First-principles data

AgCuEu2P2 (P-6m2, no. 187), neutral point defect V_Cu, 24-atom cell / DFT-PBEsol / average outward relaxation of the first-neighbor shell around the defect: 0.067 Å / largest atomic shift in the host crystal: 0.077 Å